According to rev-vdW-DF2//r2SCAN+rVV10, the reaction [C8H17O3P]H* + Ru(EtCp)2 → [C8H17O3P]Ru(EtCp)* + EtCpH (Ru(EtCp)2 = bis(ethylcyclopentadienyl)ruthenium) at a full inhibitor layer of octylphosphonic acid (bound by OctPO3H2 → PC8H18O3* + ½ H2; 5.0 per nm²) on bare TiN(100) (1.78 nm² cell) (remark: not checked against measurements; from a constrained structure, not a true saddle) has a saddle-point energy relative to the isolated reactants of 8.04 eV.